At the the study of doping limits (r²SCAN, against HSE06's band edges) level, Ga4C3 (space group R-3m) shows a n-type doping limit below the conduction-band bottom of 0.40 eV and a p-type doping limit above the valence-band top of 0.08 eV. According to DFT-r2SCAN, cubic V₆GeSi (space group Pm3̄) has a shear modulus of 84 GPa and a Young's modulus of 220 GPa. At the DFT-PBEsol level, a (201)-oriented surface of orthorhombic KSn₃Te₄ (space group Cmmm) shows a work function of 4.06 eV. At the DFT-r2SCAN level, monoclinic Rb₂Cu₂ThS₄ (space group C2/m) shows a magnetic moment of 0.00 μB per atom. At the the study of a defect (r²SCAN, against HSE06's band edges) level, an interstitial Li atom (Liᵢ) in tetragonal BeCdGe₂As₄ (space group I4̄) shows a defect's formation energy in mid-gap, under the growth that favours it of 0.88 eV and an interstitial's formation energy in mid-gap, from its element of -0.41 eV. According to DFT-r2SCAN, Ru3Rh (space group Pmmn) has a density of 12.45 g/cm³, an energy above competing phases of 7 meV/atom, a cohesive energy of 6.08 eV/atom and a states at Fermi level of 0.88 per eV per atom. At the DFT-r2SCAN level, monoclinic Ba₂MnRuO₆ (space group C2/m) shows a shear modulus of 69 GPa and a Young's modulus of 173 GPa. According to DFT-r2SCAN, rhombohedral RbMo₆Se₇ (space group R3̄) has a theoretical band gap of 0.00 eV. According to G₀W₀@r²SCAN (with r²SCAN's spin-orbit coupling added), AgInTe2 (space group P-4m2) has a theoretical least direct gap by G0W0 with spin-orbit coupling of 0.47 eV and a theoretical excess of the least direct gap over the band gap by G0W0 with spin-orbit coupling of 0.00 eV. According to DFT-r2SCAN, monoclinic Zr₂Ni₂As₃ (space group C2/m) has a formation energy of -0.88 eV per atom. At the DFT-r2SCAN level, orthorhombic TbNi₄Cu (space group Cmmm) shows a density of 9.43 g/cm³, an energy above competing phases of 13 meV/atom and a states at Fermi level of 0.79 per eV per atom. Experiment gives HfO2 (monoclinic, P21/c) a refractive index of 1.88 (film, at 630 nm, sputtered 120 min, 410 nm thick, spectrophotometry). At the r²SCAN, of the electrons alone, at long wavelengths level, monoclinic HfO2 (space group P21/c) shows a birefringence of 0.083 and a refractive index of 2.131. At the r²SCANh level, cubic Mg₃HgTe₄ (space group P4̄3m) shows a volume of 34.0 Å³ per atom. According to DFT-r2SCAN, Zr6C5H (space group C2/m) (no spin) has a volume of 13.1 Å³ per atom. At the G₀W₀@r²SCAN level, orthorhombic CdBe₂Te₃ (space group Fdd2) shows a theoretical band gap by G0W0 of 3.10 eV. According to DFT-r2SCAN, orthorhombic LiSrBS₃ (space group Pnma) has a density of 2.75 g/cm³, an energy above competing phases of -4 meV/atom and a cohesive energy of 4.52 eV/atom.